amorphous InGaZnO4 of low density (5.24 g/cm³), Ga atom (neighbours O at 1.83, 1.88 and 1.91 Å; H at 1.58 Å; nearest metal Zn at 2.70 Å; 1.55 Å from the defect) at an O vacancy holding one H (charge +1; as H on metal; the missing O was bonded to 1 In, 1 Ga and 1 Zn; nearest metals Ga at 1.5 Å, Zn at 2.4 Å, In at 3.3 Å, Zn at 3.4 Å and Zn at 3.4 Å); HSE06 ΔSCF on r²SCAN geometries (remark: not checked against measurements; a learned potential made the glass; without the cell's charged background, about 0.2 eV higher per unit of positive charge); Ga 2p XPS binding energy shift vs. the mean over Ga atoms in the defect-free film: 0.16 eV
GaN, phosphorus at the gallium position (P_Ga), charge +2, atom: Ga with 4 N at 1.92 to 2.07 Å, 3.2 Å from the defect; PBEsol ΔSCF on r²SCAN geometries (remark: such values missed their lab check, which had only other elements); Ga 2p XPS chemical shift relative to the defect-free host: 0.98 eV
amorphous In-Ga-Zn oxide (In:Ga:Zn = 1:1:4), Ga atom (neighbours O at 1.79, 1.83, 1.87 and 1.91 Å; nearest metal Ga at 3.05 Å), defect-free, quenched sample 2; HSE06 ΔSCF on r²SCAN geometries (remark: not checked against measurements; a learned potential made the glass); Ga 2p XPS binding energy shift vs. the mean over Ga atoms in the defect-free film: 0.24 eV
zinc-blende GaAs (space group F-43m), vacancy of As next to interstitial H, charge 0, atom: Ga with 3 As at 2.40 to 2.41 Å, 2.9 Å from the defect; HSE06 ΔSCF on r²SCAN geometries (remark: such values missed their lab check, which had only other elements; one k-point can split like atoms by about 0.3 eV); Ga 2p XPS chemical shift relative to the defect-free host: 0.58 eV
a-In–Ga–Zn–O with cation ratio In:Ga:Zn = 2:3:1, Ga atom (with a share of the trapped electrons; neighbours O at 1.87, 1.88 and 1.99 Å; nearest metal Ga at 2.65 Å; 2.61 Å from the defect) at an O vacancy holding one H (charge -1; as H on metal; the missing O was bonded to 1 In and 2 Ga; nearest metals Ga at 2.0 Å, In at 2.1 Å, Ga at 2.2 Å, Ga at 2.6 Å and Ga at 3.4 Å); r²SCAN ΔSCF (remark: not checked against measurements; a learned potential made the glass; it may ionize in a larger cell; metals trap two of the electrons, and in HSE06 such forms are almost never as stable as charge +1; without the cell's charged background, about 0.2 eV higher per unit of positive charge); Ga 2p XPS binding energy shift vs. the mean over Ga atoms in the defect-free film: -0.91 eV
amorphous Ga2O3, Ga atom (neighbours O at 1.83, 1.86 and 1.87 Å; H at 1.55 Å; nearest metal Ga at 3.04 Å; 1.55 Å from the defect) at an O vacancy holding one H (charge -1; as H on metal; the missing O was bonded to 3 Ga; nearest metals Ga at 1.3 Å, Ga at 1.6 Å, Ga at 2.6 Å, Ga at 3.5 Å and Ga at 3.5 Å); LAK ΔSCF on r²SCAN geometries (remark: not checked against measurements; a learned potential made the glass; metals trap two of the electrons, and in HSE06 such forms are almost never as stable as charge +1; without the cell's charged background, about 0.2 eV higher per unit of positive charge); Ga 2p XPS binding energy shift vs. the mean over Ga atoms in the defect-free film: -0.07 eV
amorphous SiO2 on β-Ga2O3(001), Ga atom (bonded to 4 O at 1.80 to 1.92 Å; 1.0 Å into the β-Ga2O3 from the interface) in a stack; HSE06 ΔSCF (remark: atoms' shifts narrowly missed their lab check; one small model of the interface); ΔBE of Ga 2p (reference: mean line inside β-Ga2O3): 0.29 eV
amorphous indium-gallium oxide (1:1 In:Ga), Ga atom (neighbours O at 1.84, 1.84 and 1.89 Å; H at 1.66 Å; nearest metal Ga at 3.12 Å; 1.66 Å from the defect) at an O vacancy holding one H (charge -1; as H on metal; the missing O was bonded to 1 In and 2 Ga; nearest metals Ga at 1.9 Å, Ga at 2.1 Å, In at 2.2 Å, In at 3.5 Å and Ga at 3.7 Å); LAK ΔSCF on r²SCAN geometries (remark: not checked against measurements; a learned potential made the glass; metals trap two of the electrons, and in HSE06 such forms are almost never as stable as charge +1; without the cell's charged background, about 0.2 eV higher per unit of positive charge); Ga 2p XPS binding energy shift vs. the mean over Ga atoms in the defect-free film: 0.05 eV
amorphous In-Ga-Zn oxide (In:Ga:Zn = 2:2:1), Ga atom (neighbours O at 1.85, 1.87, 1.87 and 1.88 Å; nearest metal In at 3.17 Å; 3.57 Å from the defect) at interstitial H (charge +1; as a hydroxyl; nearest metals Ga at 2.3 Å, Ga at 2.3 Å, Zn at 2.4 Å, Zn at 2.5 Å and In at 2.6 Å); LAK ΔSCF on r²SCAN geometries (remark: not checked against measurements; a learned potential made the glass; includes a lasting rearrangement of the glass; without the cell's charged background, about 0.2 eV higher per unit of positive charge); Ga 2p XPS binding energy shift vs. the mean over Ga atoms in the defect-free film: 0.45 eV
amorphous indium-gallium oxide (1:5 In:Ga), Ga atom (neighbours O at 1.93, 1.97, 1.98 and 2.00 Å; H at 1.62 Å; nearest metal Ga at 2.99 Å; 1.62 Å from the defect) at an O vacancy holding one H (charge -1; as H on metal; the missing O was bonded to 3 Ga; nearest metals Ga at 1.6 Å, In at 1.8 Å, Ga at 2.1 Å, Ga at 3.1 Å and Ga at 3.4 Å); HSE06 ΔSCF on r²SCAN geometries (remark: not checked against measurements; a learned potential made the glass; metals trap two of the electrons, and in HSE06 such forms are almost never as stable as charge +1; without the cell's charged background, about 0.2 eV higher per unit of positive charge); Ga 2p XPS binding energy shift vs. the mean over Ga atoms in the defect-free film: 0.13 eV
a-In–Ga–Zn–O with cation ratio In:Ga:Zn = 1:3:2, Ga atom (neighbours O at 1.90, 1.95, 1.98 and 2.03 Å; H at 1.69 Å; nearest metal Zn at 2.82 Å; 1.69 Å from the defect) at an O vacancy holding one H (charge -1; as H on metal; the missing O was bonded to 1 Ga and 3 Zn; nearest metals Ga at 1.6 Å, Zn at 1.6 Å, Ga at 2.0 Å, Ga at 3.2 Å and Ga at 3.3 Å); HSE06 ΔSCF on r²SCAN geometries (remark: not checked against measurements; a learned potential made the glass; it may ionize in a larger cell; metals trap two of the electrons, and in HSE06 such forms are almost never as stable as charge +1; without the cell's charged background, about 0.2 eV higher per unit of positive charge); Ga 2p XPS binding energy shift vs. the mean over Ga atoms in the defect-free film: 0.00 eV
amorphous In-Ga-Zn oxide (In:Ga:Zn = 4:2:3), Ga atom (neighbours O at 1.84, 1.87, 1.93 and 2.15 Å; H at 1.73 Å; nearest metal Ga at 3.10 Å; 1.73 Å from the defect) at an O vacancy holding one H (charge +1; as H on metal; the missing O was bonded to 2 In and 1 Ga; nearest metals Ga at 1.7 Å, In at 2.2 Å, In at 2.3 Å, Zn at 2.7 Å and Zn at 3.5 Å); r²SCAN ΔSCF (remark: not checked against measurements; a learned potential made the glass; without the cell's charged background, about 0.2 eV higher per unit of positive charge); Ga 2p XPS binding energy shift vs. the mean over Ga atoms in the defect-free film: 0.20 eV
GaN/Si3N4 heterostructure formed on the polar surfaces of GaN, Ga atom (bonded to 3 N at 1.87 to 1.89 Å; 2.7 Å from the defect's centre; 1.1 Å into the GaN from the interface at the Ga face (0001) of GaN) at an N vacancy (charge +1; 1.5 Å into the amorphous Si3N4 from the interface at the Ga face (0001) of GaN) in a stack; PBEsol ΔSCF on HSE06 geometries (remark: atoms' shifts narrowly missed their lab check; one small model of the interface; a bond of the stack has broken); ΔBE (Ga 2p, same atom, with defect minus without): 0.68 eV; initial-state contribution to the Ga 2p core-level shift relative to the same atom without the defect: 0.87 eV; contribution of final-state screening to the gallium 2p XPS shift compared with the same atom without the defect: -0.19 eV
a-In–Ga–Zn–O with cation ratio In:Ga:Zn = 1:1:2, Ga atom (neighbours O at 1.82, 1.83 and 1.85 Å; H at 1.67 Å; nearest metal Zn at 2.97 Å; 1.67 Å from the defect) at an O vacancy holding one H (charge -1; as H on metal; the missing O was bonded to 1 Ga and 2 Zn; nearest metals Ga at 1.8 Å, Zn at 2.0 Å, Zn at 2.6 Å, Zn at 3.2 Å and Zn at 3.7 Å); HSE06 ΔSCF on r²SCAN geometries (remark: not checked against measurements; a learned potential made the glass; it may ionize in a larger cell; metals trap two of the electrons, and in HSE06 such forms are almost never as stable as charge +1; includes a lasting rearrangement of the glass; without the cell's charged background, about 0.2 eV higher per unit of positive charge); Ga 2p XPS binding energy shift vs. the mean over Ga atoms in the defect-free film: 0.39 eV
amorphous indium-gallium oxide (3:1 In:Ga), metal atom (of those within 4 Å) whose 1s level changes most at interstitial H (charge +1); HSE06 ΔSCF on r²SCAN geometries (remark: not checked against measurements; a learned potential made the glass; without the cell's charged background, about 0.2 eV higher per unit of positive charge; some sites aren't minima in HSE06; some sites include a lasting rearrangement of the glass); ΔEB(Ga 2p) relative to the Ga average in the defect-free film (mean of 4 sites where the atom is Ga): 0.22 eV; minimum Ga 2p core-level binding-energy shift over 4 Ga sites (relative to the Ga mean in the defect-free film): 0.01 eV; XPS binding-energy shift of Ga 2p from the gallium average in the defect-free film (highest value among 4 sites where the probed atom is Ga): 0.44 eV
a-In–Ga–Zn–O with cation ratio In:Ga:Zn = 2:1:1, Ga atom (with a share of the trapped electrons; neighbours O at 1.84, 1.96 and 2.04 Å; nearest metal In at 2.66 Å; 1.62 Å from the defect) at an O vacancy holding one H (charge -1; as H on metal; the missing O was bonded to 3 In and 1 Zn; nearest metals Ga at 1.6 Å, In at 1.7 Å, In at 2.4 Å, Zn at 3.0 Å and In at 3.6 Å); LAK ΔSCF on r²SCAN geometries (remark: not checked against measurements; a learned potential made the glass; metals trap two of the electrons, and in HSE06 such forms are almost never as stable as charge +1; without the cell's charged background, about 0.2 eV higher per unit of positive charge); Ga 2p XPS binding energy shift vs. the mean over Ga atoms in the defect-free film: -0.34 eV